crystal  case  theory  remark  result
otherwise unpassivated GaAs(110) surface  reaction AsH3(g) + CH3* → AsH2* + CH4(g) (exchange with a surface group; the molecule's H atom bonds to the surface group's C atom, and the rest of the molecule stays on the surface) at a surface Ga atom, a neighbouring As bears H, 1.35 nm² cell  ωB97M-V//r2SCAN+rVV10  not checked against measurements  activation energy from the adsorbed state 1.27 eV; TS energy vs. separated reactants 0.54 eV; reverse reaction barrier relative to the adsorbed product state 1.68 eV
zinc blende GaN doped with 25% Nd on the cation sites  stress-free, one quasi-random Ga36Nd12N48 cell  r²SCAN  not checked against measurements  energy relative to the wurtzite phase 73.4 meV per formula unit